Computed values

PET-OMat-S (machine-learned potential) gives ordered Sc$_{0.875}$Al$_{0.125}$N (space group No. 10) an isotropic shear modulus μ (Hill approximation) of 145.8 GPa, a polycrystalline Young's modulus (Hill) of 350.8 GPa, a Hill-averaged Poisson ratio of 0.203, a longitudinal wave speed c$_{L}$ in a polycrystal of 9.639 km s⁻¹, a transverse elastic wave velocity in the polycrystal of 5.883 km s⁻¹ and an elastic-constant Debye temperature T$_{D}$ of 865.1 K.
DFT (PBE) gives BiSb$_{6}$ (space group No. 12) an electronic DOS in a window of about ±0.2 eV centered on the Fermi energy of 0.506 states/eV per atom.
DFT (PBE) predicts that PtCuAl (space group No. 69) (remark: doubtful) has an electronic DOS in a window of about ±0.2 eV centered on the Fermi energy of 0.290 states/eV per atom.
DFT (LDA) gives Ca2Bi (space group I4/mmm) a calculated electronic band gap of 0.00 eV.